Computed values

| crystal | symmetry | system | functional | remark | result |
|---|---|---|---|---|---|
| HfZrS2Se2 | P3m1 | -1.2% biaxial strain in the (0001) plane | PBE+D3(BJ) | - | energy relative to the unstrained structure 3.626 meV per atom; mean in-plane normal stress in the tension-positive convention -1.993 GPa |
| La4O4SSe | P2/m, No. 10 | +1.2% biaxial strain parallel to (001) | SevenNet-0 (machine-learned potential) | - | energy relative to the unstrained structure 2.590 meV per atom; mean in-plane normal stress in the tension-positive convention 1.663 GPa |
| Ti2Ni2GeSi | P21/m, No. 11 | -0.5% biaxial strain parallel to (010) | DFT (r2SCAN) | - | energy relative to the unstrained structure 0.649 meV per atom; mean in-plane normal stress in the tension-positive convention -1.459 GPa |
| thortveitite (scandium disilicate) | C2/m, No. 12 | -2% biaxial strain parallel to (001) | PET-OMat-S+D3(BJ) (machine-learned potential) | - | energy relative to the unstrained structure 6.774 meV per atom; mean in-plane normal stress in the tension-positive convention -4.795 GPa |
| KMgSb | P4/nmm, No. 129 | -2% biaxial strain parallel to (001) | DFT-PBE | - | energy relative to the unstrained structure 4.350 meV per atom; mean in-plane normal stress in the tension-positive convention -1.095 GPa |
| Cs2MnS2 | Ibam, No. 72 | +2% [001] uniaxial strain, lateral dimensions fixed | PET-OMat-S+D3(BJ) (machine-learned potential) | - | energy relative to the unstrained structure 1.823 meV per atom; uniaxial stress (tension positive) 0.880 GPa |
| ScFeRh | Imma, No. 74 | -3% biaxial strain parallel to (001) | PET-OMat-S (machine-learned potential) | - | energy relative to the unstrained structure 13.18 meV per atom; mean in-plane normal stress in the tension-positive convention -4.207 GPa |
| ZrTi6PtSi8 | Pm, No. 6 | +1.5% uniaxial strain parallel to [001] | PET-OMat-S (machine-learned potential) | - | energy relative to the unstrained structure 1.146 meV per atom; uniaxial stress (tension positive) 1.559 GPa |
| Cs2SnPbCl6 | P4/mmm, No. 123 | +2% biaxial strain parallel to (001) | PET-MAD-S 1.6+D3(BJ) (machine-learned potential) | - | energy relative to the unstrained structure 4.963 meV per atom; mean in-plane normal stress in the tension-positive convention 1.080 GPa |
| CoPtCu | P3m1, No. 156 | -1.6% biaxial strain parallel to (0001) | EAM (force field) | - | energy relative to the unstrained structure 6.488 meV per atom; mean in-plane normal stress in the tension-positive convention -5.397 GPa |
| SnSi3O8 | C2/m | +1% biaxial strain in the (100) plane, other dimensions held | SevenNet-0 (machine-learned potential) | - | energy relative to the unstrained structure 3.717 meV per atom; mean in-plane normal stress in the tension-positive convention 6.457 GPa |
| In4SbBi3 | Pmma, No. 51 | strained +4.5% in shear between [100] and [001] | DFT-PBE | doubtful | energy relative to the unstrained structure 3.274 meV per atom |
| NbTi3O8 | C2/m, No. 12 | -2.4% biaxial strain parallel to (001) | PET-OMat-S (machine-learned potential) | - | energy relative to the unstrained structure 11.90 meV per atom; mean in-plane normal stress in the tension-positive convention -7.084 GPa |
| TaNb3Co8 | P-4m2, No. 115 | -1% biaxial strain parallel to (001) | MACE-MPA-0 (machine-learned potential) | - | energy relative to the unstrained structure 2.294 meV per atom; mean in-plane normal stress in the tension-positive convention -2.916 GPa |
| PbSi3Ge4 | P3m1 | -3% biaxial strain in the (0001) plane | MACE-MPA-0 (machine-learned potential) | - | energy relative to the unstrained structure 15.25 meV per atom; mean in-plane normal stress in the tension-positive convention -3.426 GPa |
| cinnabar-type mercury telluride | - | -0.75% uniaxial strain parallel to [1-100] | DFT-PBEsol | - | energy relative to the unstrained structure 0.191 meV per atom; uniaxial stress (tension positive) -0.270 GPa |